Computed values

According to MACE-MPA-0 (machine-learned potential), a neutral Mg antisite on the Li site (site 1 of 6) in hexagonal Li11Mg [P-6m2] (48-atom cell, Li-rich growth conditions) has a formation enthalpy of -0.1 eV.

According to DFT-r2SCAN, the (010) face of monoclinic W2MoGeSi5 [Cm] (thickness t = 6.8 Å) has a mean nearest-neighbour distance of 2.533 Å, an extent of the slab's atomic coordinates along the surface normal of 5.008 Å and a separation of the closest pair of atoms of 2.496 Å.

According to DFT-PBEsol, a free-standing 2D crystal of BiSbI6 has a calculated VBM–CBM gap of 2.3 eV.

At the DFT (LDA) level, a free-standing 2D crystal of monoclinic HfS3 [P21/m] (2 monolayers) shows a cleaving energy of 0.3 J/m².

At the PET-MAD-S 1.6 (machine-learned potential) level, the (11-20) surface of Ge3C [P3m1] (3.6 Å film) shows a surface formation energy of 0.5 J/m².

According to WC, tetragonal ordered CuS0.5Te0.5 [P4mm] has a N(E) within ~0.4 eV of E_F of 0.552 states/eV per atom.

At the DFT-PBEsol level, the (110) surface of MgIr2Si [Fm-3m] (8.4 Å film) shows a work function of 4.5 eV.

At the DFT-PBEsol level, a neutral Cd interstitial in monteponite (CdO) (32-atom cell, O-rich growth conditions) shows a formation enthalpy of 6.2 eV.